formula, system, functional, remark, longitudinal sound speed along c at open circuit [km/s]
wurtzite GaN with Nd on 8.33% of the cation sites, "stress-free, one quasi-random Ga44Nd4N48 cell", DFT (PBEsol), not checked against measurements, 7.21
"calcium- and titanium-codoped wurtzite GaN, with 16.7% and 16.7% of cation sites occupied, respectively", "fully relaxed Ga32Ca8Ti8N48 supercell, one special quasi-random structure", DFT-LDA, not checked against measurements, 7.00
wurtzite AlN with Zn on 16.7% of the cation sites and Si on 16.7% of the cation sites, "(0001) film at -2% biaxial strain, one quasi-random Al32Zn8Si8N48 cell", DFT (r2SCAN), not checked against measurements, 10.69
wurtzite Al0.67Sc0.33N with Ga on 8.33% of the cation sites, "(0001) film at +1% biaxial strain, one quasi-random Al28Sc16Ga4N48 cell", DFT (PBEsol), not checked against measurements, 8.04
wurtzite-type ZnO with strontium substituted on 25% of the cation sites, "fully relaxed Zn36Sr12O48 supercell, one special quasi-random structure", r²SCAN+rVV10, not checked against measurements, 5.51
wurtzite AlN with Y on 16.7% of the cation sites, "(0001) film at -1% biaxial strain, one quasi-random Al40Y8N48 cell", r²SCAN+rVV10, not checked against measurements, 9.42
wurtzite-type AlN with scandium substituted on 50% of the cation sites, "(0001)-oriented film at 0% biaxial strain, single Al24Sc24N48 special quasirandom structure", DFT (r2SCAN), not checked against measurements, 7.91
wurtzite-type Al0.75Sc0.25N with lutetium substituted on 12.5% of the cation sites, "fully relaxed Al30Sc12Lu6N48 supercell, one special quasi-random structure", DFT-LDA, -, 7.38